crystal; space group; system; method; remark; result
Bi3SbTe6; #166; Si substituting for Te (Si_Te), ordered alloy, Wyckoff 6c, site NN: 3 Bi, d_avg = 3.07 Å; HSE; "a charge may not be stable; spin-orbit coupling matters here, and is left out; this method missed its lab check"; "(4+/0) CTL above the VBM 0.21 eV; (4+/0) CTL below the CBM 0.51 eV"
substitutional defect Ca_W in an unsupported 2H-WSe2 sheet one monolayer thick; -; -; rev-vdW-DF2; such values missed their lab check; "(-/2-) CTL above the VBM 1.58 eV; (-/2-) CTL below the CBM 0.02 eV; absolute (-1/-2) transition level (vacuum level = 0) -3.73 eV"
beta-Ga2O3; C2/m; F on O's site next to a vacancy of Ga, on the Ga site with 4 O neighbours at a mean 1.84 Å and the O site with 3 Ga neighbours at a mean 1.91 Å, net spin 2 μB at charge 0 and 1 μB at charge -1; HSE; -; "acceptor ionization energy (0/-) 1.20 eV; (0/-) CTL below the CBM 3.01 eV"
4H-silicon carbide; -; C on the Si site neighboring a C self-interstitial (C_Si–C_i), ground-state structure at each charge state q; DD-r2SCAN; "the spin is unsure; not checked against measurements"; "(+/0) CTL above the VBM 1.68 eV; pressure coefficient of the (+1/0) charge transition level with respect to the valence band edge 5 meV/GPa; pressure coefficient of E_C − ε(+1/0) -2 meV/GPa"
Fe interstitial embedded within the layer of free-standing monolayer InSe; -; -; dielectric-dependent range-separated hybrid r2SCAN; "the same atoms are lower as another defect; its charges may be different centres; such values missed their lab check"; "(+/0) CTL above the VBM 2.07 eV; donor ionization energy (+/0) 1.11 eV; absolute (+1/0) transition level (vacuum level = 0) -4.87 eV; acceptor ionization energy (0/-) 3.00 eV; (0/-) CTL below the CBM 0.18 eV; absolute (0/-1) transition level (vacuum level = 0) -3.95 eV"
silicon (Si); -; substitutional Ge impurity neighboring a substitutional Zn impurity (Ge_Si–Zn_Si), net magnetization 2 μB (q = 0), 1 μB (q = -1); HISS; "the spin is unsure; this method missed its lab check"; "acceptor ionization energy (0/-) 0.44 eV; (0/-) CTL below the CBM 0.98 eV"
hafnia (HfO2); #29; Fe interstitial defect (Fe_i); G0W0 from r2SCAN + r2SCAN relaxation energies; "a lower state may be missing; less sure for a partly filled d or f shell; the host's gap may be too narrow; not converged with the cell's size; not checked against measurements"; "(3+/2+) CTL above the VBM 2.34 eV; (-/2-) CTL above the VBM 5.46 eV"
Zr on Mo's site beside an adatom of H in free-standing monolayer 2H-MoSe2; -; -; r2SCAN+rVV10 + spin-orbit coupling; "depends on the cell's size; the same atoms are lower as another defect; such values missed their lab check"; "(+/0) CTL above the VBM -0.28 eV; donor ionization energy (+/0) 1.74 eV; absolute (+1/0) transition level (vacuum level = 0) -5.76 eV"
IGZO (InGaZnO4); #10; W substituting for In neighboring an O self-interstitial (W_In–O_i), ordered cation arrangement, at the In site with 6 O nearest neighbours, mean distance 2.19 Å, net magnetization 0 μB in charge state +3 and 1 μB in charge state +2, metastable structure in charge state +2; r²SCAN; "one charge is never the lowest (negative U); this method missed its lab check"; "(3+/2+) CTL above the VBM 1.37 eV; (3+/2+) CTL below the CBM 0.42 eV"
O_i defect in amorphous In-Ga-Zn oxide, cation ratio In:Ga:Zn = 1:4:1; -; site hosting a peroxo group at defect charge 0, one O having Ga and In neighbors at 1.94 and 2.22 Å respectively, its partner two Ga at 1.93 and 2.27 Å; HSE06 (relaxed in HSE06); "a learned potential made the glass; not checked against measurements, and a related check on crystals missed; one site in one model"; (0/2-) CTL above the VBM 1.43 eV
Al7BN8; #8; Mn substituting for B (Mn_B), ordered alloy; r2SCAN with HSE06 band edges; "less sure for a partly filled d or f shell; the host's gap may be too narrow; this method missed its lab check"; "(2+/+) CTL above the VBM 0.87 eV; (2+/+) CTL below the CBM 4.22 eV; (+/0) CTL above the VBM 1.39 eV; donor ionization energy (+/0) 3.70 eV; acceptor ionization energy (0/-) 2.30 eV; (0/-) CTL below the CBM 2.78 eV"
tungsten(VI) oxide (WO3); #14; Cd substituting for W (Cd_W); DD-RSH-CAM; -; "(0/4-) CTL above the VBM 2.28 eV; (0/4-) CTL below the CBM 1.58 eV"